First-principles data

silica, thin (001)-oriented layer, t ≈ 7 Å, outermost O atoms replaced with S
functional: r2SCAN+rVV10
ionization potential (IP): 7.4 eV

rhombohedral Li₂HCl in R-3m, (11-20) slab, slab thickness = 15.0 Å
functional: PBEsol
ionization potential (IP): 5.4 eV

Cu2InAl3 in Fmm2, (110) surface, 8.7 Å film
functional: PBE
work function Φ: 4.2 eV

cubic Si₄GeC₃ in P-43m
functional: r2SCAN
remark: doubtful
mean density of states in a window of roughly ±0.4 eV centred on EF: 0.078 states/eV per atom

tetragonal yttrium titanium silicide (YTiSi) in P4/nmm, neutral silicon vacancy (V_Si), supercell of 24 atoms
functional: PBE
remark: doubtful
total spin moment ms of the cell: 0.593 μ_B

orthorhombic Cs₂PbSnI₅Cl in Pmmm
functional: PBEsol
remark: doubtful: it includes the strain energy of another functional's geometry
formation energy per atom: -1.2 eV atom⁻¹

rhombohedral bismuth triiodide, two-dimensional structure, 3 layers thick
functional: PBEsol+D3
CBM depth below vacuum: 4.0 eV

trigonal TiSiC₂ in P3m1
functional: PBE
elastic stiffness constant C33: 327.2 GPa
elastic stiffness constant C44: 45.24 GPa
Poisson's ratio (Voigt–Reuss–Hill average): 0.313
isotropic aggregate VP: 8.989 km/s
polycrystalline transverse sound velocity: 4.694 km/s
elastic-constant Debye temperature TD: 686.0 K

MnP-type platinum silicide, (100) slab, slab thickness = 8.4 Å
functional: revPBE
mean density of states in a window of roughly ±0.2 eV centred on EF: 0.344 states/eV per atom

beryllium iron nickel silicide (BeFeNiSi), thin (110)-oriented layer, t ≈ 8 Å, outermost Be atoms replaced with Zn
functional: PBE
mean density of states in a window of roughly ±0.2 eV centred on EF: 0.585 states/eV per atom
DOS spin polarization near EF: -32.28 %

trigonal WMoSSe₃ in P3m1, neutral molybdenum antisite on the tungsten site (Mo_W), supercell of 24 atoms
functional: rev-vdW-DF2
calculated maximum bandgap in the neighbourhood of the Fermi energy: 0.782 eV
calculated occupied-unoccupied gap: 0.782 eV

trigonal V₂Si₃C₅ in P3m1, gallium replacing silicon (Ga_Si) (site 2 of 3), 1 out of 12
functional: PBE
unit-cell edge length a: 3.137 Å
cell length c: 12.94 Å
average distance from the impurity site to the 4 nearest atoms: 2.019 Å
lattice volume change on a per-atom basis: 0.913 %

monoclinic ordered W₀.₅Mo₀.₅Si₂ in C2/m, (100) slab, slab thickness = 11.7 Å
functional: PBE
remark: doubtful: it includes the strain energy of another functional's geometry
surface energy per unit area: 2.5 J/m2

monoclinic ordered Hf₀.₅Zr₀.₅Au₂ in C2/m, (100) slab, slab thickness = 13.1 Å
functional: PBEsol
work function Φ: 5.2 eV

trigonal ordered MnS₀.₅Se₀.₅ in P3m1, (11-20) slab, slab thickness = 6.0 Å
functional: PET-OMat-S (machine-learned potential)
remark: not the ground state
surface energy per unit area: 0.4 J/m2

C14 Be₂Mo, neutral molybdenum antisite on the beryllium site (Mo_Be) (site 2 of 2), supercell of 36 atoms
functional: PBEsol
maximum host-atom displacement Δr_max: 0.139 Å